First-principles data

DFT-r2SCAN gives an O atom (bonded to 1 In, 1 Ga and 1 Zn; 3.14 Å from the defect) at interstitial H (charge +1; as a hydroxyl; nearest metals Ga at 2.4 Å, In at 2.7 Å, In at 2.7 Å, Ga at 3.0 Å and Zn at 3.3 Å) in amorphous phase of In-Ga-Zn-O with 1:3:2 cation stoichiometry (remark: not checked against measurements; a learned potential made the glass; without the cell's charged background, about 0.2 eV higher per unit of positive charge; with the core hole its sign may differ) an initial-state contribution to the O 1s binding energy shift from the average over O atoms in the defect-free film of -0.17 eV and an initial-state chemical shift of the O 1s XPS binding energy from the same atom's defect-free value of 0.16 eV.
DFT-r2SCAN gives an O atom (bonded to 1 In and 3 Zn; 3.98 Å from the defect) at an O vacancy (charge +2; the missing O was bonded to 2 In and 2 Zn; nearest metals Zn at 2.2 Å, In at 2.3 Å, In at 2.4 Å, Zn at 2.5 Å and Zn at 3.4 Å) in InGaZnO4 in the amorphous phase (remark: not checked against measurements; a learned potential made the glass; without the cell's charged background, about 0.2 eV higher per unit of positive charge; with the core hole its sign may differ) an initial-state contribution to the O 1s binding energy shift from the average over O atoms in the defect-free film of 0.16 eV and an initial-state chemical shift of the O 1s XPS binding energy from the same atom's defect-free value of -0.05 eV.
DFT-r2SCAN gives an O atom (bonded to 4 Zn; 3.05 Å from the defect) at an O vacancy (charge 0; the missing O was bonded to 4 Zn; nearest metals Zn at 1.6 Å, Zn at 1.7 Å, Zn at 1.7 Å, Zn at 1.9 Å and Zn at 3.7 Å) in a-Ga-Zn-O (cation ratio Ga:Zn = 1:5) (remark: not checked against measurements; a learned potential made the glass; with the core hole its sign may differ) an initial-state contribution to the O 1s binding energy shift from the average over O atoms in the defect-free film of -0.07 eV and an initial-state chemical shift of the O 1s XPS binding energy from the same atom's defect-free value of 0.10 eV.
DFT-r2SCAN predicts that an O atom (neighbours Zn at 1.91 Å (which has 4 O), Zn at 1.96 Å (4 O), Zn at 1.97 Å (4 O), Zn at 2.09 Å (5 O)) in amorphous In-Ga-Zn oxide (In:Ga:Zn = 1:3:6) (defect-free, quenched sample 4) (remark: not checked against measurements; a learned potential made the glass) has an initial-state contribution to the O 1s binding energy shift from the average over O atoms in the defect-free film of -0.03 eV.
DFT-r2SCAN gives an O atom (bonded to 3 In and 1 Zn; 3.51 Å from the defect) at interstitial H (charge -1; as a hydroxyl; nearest metals Zn at 2.3 Å, In at 2.5 Å, In at 2.6 Å, In at 2.8 Å and In at 2.8 Å) in amorphous In-Zn oxide (In:Zn = 1:1) (remark: not checked against measurements; a learned potential made the glass; metals trap two of the electrons, and in HSE06 such forms are almost never as stable as charge +1; includes a lasting rearrangement of the glass; without the cell's charged background, about 0.2 eV higher per unit of positive charge; with the core hole its sign may differ) an initial-state contribution to the O 1s binding energy shift from the average over O atoms in the defect-free film of 0.04 eV and an initial-state chemical shift of the O 1s XPS binding energy from the same atom's defect-free value of -0.07 eV.
DFT-r2SCAN predicts that an O atom (bonded to 1 In and 2 Ga; 3.50 Å from the defect) at interstitial H (charge -1; as H on metal; nearest metals Ga at 1.7 Å, Zn at 1.7 Å, In at 3.0 Å, Ga at 3.0 Å and In at 3.2 Å) in amorphous In-Ga-Zn oxide (In:Ga:Zn = 2:2:1) (remark: not checked against measurements; a learned potential made the glass; usually not the lowest form at this charge; includes a lasting rearrangement of the glass; without the cell's charged background, about 0.2 eV higher per unit of positive charge; with the core hole its sign may differ) has an initial-state contribution to the O 1s binding energy shift from the average over O atoms in the defect-free film of -0.21 eV and an initial-state chemical shift of the O 1s XPS binding energy from the same atom's defect-free value of 0.16 eV.
DFT-r2SCAN predicts that an O atom (neighbours In at 2.01 Å (which has 6 O), In at 2.08 Å (5 O), In at 2.10 Å (5 O); 2.43 Å from the defect) at interstitial H (charge -1; as H on metal; nearest metals In at 1.8 Å, In at 1.9 Å, In at 3.2 Å, In at 3.3 Å and In at 3.4 Å) in In2O3 in the amorphous phase (remark: not checked against measurements; a learned potential made the glass; usually not the lowest form at this charge; includes a lasting rearrangement of the glass; without the cell's charged background, about 0.2 eV higher per unit of positive charge; with the core hole its sign may differ) has an initial-state contribution to the O 1s binding energy shift from the average over O atoms in the defect-free film of -0.60 eV and an initial-state chemical shift of the O 1s XPS binding energy from the same atom's defect-free value of -0.89 eV.
DFT-r2SCAN gives an O atom (bonded to 4 Zn; 3.41 Å from the defect) at an O vacancy (charge +2; the missing O was bonded to 2 In and 2 Zn; nearest metals Zn at 2.0 Å, Zn at 2.4 Å, In at 2.4 Å, In at 2.7 Å and Zn at 3.0 Å) in amorphous phase of In-Ga-Zn-O with 5:1:6 cation stoichiometry (remark: not checked against measurements; a learned potential made the glass; without the cell's charged background, about 0.2 eV higher per unit of positive charge; with the core hole its sign may differ) an initial-state contribution to the O 1s binding energy shift from the average over O atoms in the defect-free film of 0.24 eV and an initial-state chemical shift of the O 1s XPS binding energy from the same atom's defect-free value of 0.37 eV.
DFT-r2SCAN predicts that an O atom (bonded to 2 In and 1 Zn; 1.76 Å from the defect) at interstitial H (charge -1; as a hydroxyl; nearest metals Zn at 2.5 Å, Zn at 2.5 Å, In at 2.6 Å, In at 2.9 Å and In at 3.0 Å) in amorphous phase of In-Ga-Zn-O with 4:2:3 cation stoichiometry (remark: not checked against measurements; a learned potential made the glass; it may ionize in a larger cell; metals trap two of the electrons, and in HSE06 such forms are almost never as stable as charge +1; without the cell's charged background, about 0.2 eV higher per unit of positive charge; with the core hole its sign may differ) has an initial-state contribution to the O 1s binding energy shift from the average over O atoms in the defect-free film of 0.11 eV and an initial-state chemical shift of the O 1s XPS binding energy from the same atom's defect-free value of 0.38 eV.
DFT-r2SCAN predicts that an O atom (bonded to 4 Ga; to 3 Ga without the defect; 2.28 Å from the defect) at an O vacancy holding two H (charge +2; as one H on metal and a hydroxyl; the missing O was bonded to 3 Ga; nearest metals Ga at 1.8 Å, Ga at 1.9 Å, Ga at 2.2 Å, Ga at 2.8 Å and Ga at 2.9 Å) in Ga2O3 in the amorphous phase (remark: not checked against measurements; a learned potential made the glass; without the cell's charged background, about 0.2 eV higher per unit of positive charge; with the core hole its sign may differ) has an initial-state contribution to the O 1s binding energy shift from the average over O atoms in the defect-free film of 1.55 eV and an initial-state chemical shift of the O 1s XPS binding energy from the same atom's defect-free value of 0.99 eV.
DFT-r2SCAN gives an O atom (bonded to 2 In, 1 Ga and 1 Zn; 3.44 Å from the defect) at an O vacancy holding two H (charge 0; as two H on metals; the missing O was bonded to 2 In and 2 Zn; nearest metals In at 2.2 Å, In at 2.2 Å, Zn at 2.6 Å, Zn at 3.1 Å and In at 3.7 Å) in amorphous phase of In-Ga-Zn-O with 2:1:2 cation stoichiometry (remark: not checked against measurements; a learned potential made the glass; with the core hole its sign may differ) an initial-state contribution to the O 1s binding energy shift from the average over O atoms in the defect-free film of 0.60 eV and an initial-state chemical shift of the O 1s XPS binding energy from the same atom's defect-free value of 0.24 eV.
DFT-r2SCAN gives an O atom (bonded to 1 In and 2 Ga; 3.22 Å from the defect) at interstitial H (charge -1; as H on metal; nearest metals Ga at 1.6 Å, Ga at 2.9 Å, Ga at 3.1 Å, In at 3.2 Å and In at 3.2 Å) in amorphous phase of In-Ga-Zn-O with 1:4:1 cation stoichiometry (remark: not checked against measurements; a learned potential made the glass; usually not the lowest form at this charge; includes a lasting rearrangement of the glass; without the cell's charged background, about 0.2 eV higher per unit of positive charge; with the core hole its sign may differ) an initial-state contribution to the O 1s binding energy shift from the average over O atoms in the defect-free film of -0.02 eV and an initial-state chemical shift of the O 1s XPS binding energy from the same atom's defect-free value of 0.00 eV.